Calculations on cubic quadruple perovskite BiMn₇O₁₂ with r2SCAN yield a total magnetic moment per atom of 1.40 μB per atom.

Calculations on rhombohedral PtRh₂O₄ (space group R3̄m) with r2SCAN (remark: the magnetic order is undecided) yield a total magnetic moment per atom of 0.00 μB per atom.

Calculations on hexagonal ThRuP (space group P6̄m2) with r2SCAN+rVV10 yield a total magnetic moment per atom of 0.00 μB per atom.

Calculations on tetragonal Hf₇Ta₄Co₈ (space group I4/mmm) with r2SCAN yield a total magnetic moment per atom of 0.00 μB per atom.

Calculations on orthorhombic Mn₂GeO₄ (space group Pnma) with r2SCAN+U yield a total magnetic moment per atom of 0.00 μB per atom.

Calculations on orthorhombic GdSeS (space group Cmce) with r2SCAN+D3 yield a total magnetic moment per atom of 0.00 μB per atom.

With r2SCAN, we obtain for tetragonal CsRbInGa₂ (space group I4/mmm) a total magnetic moment per atom of 0.00 μB per atom.

Calculations on tetragonal Ti₄Rh (space group I4/m) with PBE yield a total magnetic moment per atom of 0.00 μB per atom.

With r2SCAN, we obtain for cubic Mn₂GaS₄ (space group Fd3̄m) a total magnetic moment per atom of 1.28 μB per atom.

With r2SCAN, we obtain for tetragonal ZrTiAsO (space group P4/nmm) a total magnetic moment per atom of 0.00 μB per atom.

With r2SCAN, we obtain for Mn2CrO4 (space group Fd-3m) a total magnetic moment per atom of 0.00 μB per atom. In the lab, Mn2CrO4 (spinel) shows a saturation moment per atom of 0.154 μB.

Calculations on orthorhombic LaCuS₂ (space group Pnma) with PBE yield a total magnetic moment per atom of 0.00 μB per atom.